Computed values

[PET-OMat-S (machine-learned potential)] AlCoPtTi (I-4m2), Nb_Ti, 1 out of 8: substitution energy = 1.14 eV
[PET-OMat-S (machine-learned potential)] AuMn2S4 (Fd-3m), Bi_Au, 1 out of 4: substitution energy = 1.12 eV
[PET-MAD-S 1.6 (machine-learned potential)] ordered Ge0.5Si2Sn0.5C2 (Cm), Al_Ge, 1 out of 5: substitution energy = 0.38 eV
[DFT-r2SCAN] ThSiSe (I4/mmm), In substituting for Si, 1 in 10 (remark: doubtful): substitution energy = 0.42 eV
[r2SCAN+SOC] Zr3Au3Cu2 (P-62m), Sc substituting for Zr, 1 in 9 (remark: doubtful: it includes the strain energy of another functional's geometry): substitution energy = -0.50 eV
[DFT-HSE06] CGaTi2 MAX phase, Sc_Ti, 1 out of 16 (remark: doubtful: it includes the strain energy of another functional's geometry): substitution energy = 0.69 eV
[r2SCAN+rVV10] IrPd7 (Fm-3m), Co_Ir, 1 out of 4 (remark: doubtful): substitution energy = -0.47 eV
[TM] alpha2-AlTi3, Cu_Al, 1 out of 12 (remark: doubtful: it includes the strain energy of another functional's geometry): substitution energy = 1.54 eV
[r2SCAN+rVV10] ordered LiIn0.5Al0.5Se2 (I-42m), Pb_In, 1 out of 4: substitution energy = 1.35 eV
[DFT-r2SCAN] PdGeSe3 (C2/m), Si substituting for Ge, 1 in 6 (remark: doubtful: it includes the strain energy of another functional's geometry): substitution energy = -0.56 eV
[MACE-MPA-0 (machine-learned potential)] Co2CuSi2 (P4/mbm), Rh_Co, 1 out of 12: substitution energy = -0.21 eV
[DFT-PBEsol] ordered Hf1.5Zr1.5CN2 (P3m1), P_C (next to 6 Zr), 1 out of 6: substitution energy = 0.96 eV